First-principles data

rhombohedral-stacked WSe2 bilayer in the AbA BcB configuration, vertical pressure Pz = 4 GPa, site labels in bottom-up order, uppercase anions
functional: rev-vdW-DF2 with spin-orbit coupling
remark: not checked against measurements
splitting between the two highest valence bands at K: 122 meV
average electrostatic potential at the top-layer atoms relative to the bottom-layer atoms: -94.1 mV

amorphous Si3N4 with 4.3 NH2 and 4.3 NH per nm², reaction [C7H5O2]* + Ru(tmm)(CO)3 → [C7H5O2]Ru(tmm)(CO)2* + CO (Ru(tmm)(CO)3 = tricarbonyl(trimethylenemethane)ruthenium) at a full inhibitor layer of benzoic acid (bound by PhCOOH + NH2* → C7H5O2* + NH3; 4.3 per nm²), less one molecule per cell,, 1.16 nm² cell
functional: rev-vdW-DF2//r2SCAN+rVV10
remark: not checked against measurements; its edge-sharing tetrahedra may be unusually reactive; one patch of a glass that a learned potential made; the slab has a lower form
apparent activation energy relative to the separated reactants: 1.48 eV
transition-state energy relative to the adsorbed state: 1.96 eV
final-state energy with products adsorbed, relative to reactants at infinite separation: 1.34 eV
reaction energy from the separated reactants to the separated products: 1.36 eV

gas-phase dissociative ionization e⁻ + AsPhCl2 → AsCl2 + Ph⁺ + 2 e⁻
functional: PBE0-D3(BJ)//ωB97X-D3(BJ)
remark: not checked against measurements
Eth (thermochemical, 0 K): 11.27 eV

ferroelectric orthorhombic HfO2, ruthenium atom occupying a hafnium lattice site (RuHf)
functional: DD-RSH-CAM
free-to-bound emission linewidth at room temperature (electron capture in charge state 0): 0.67 eV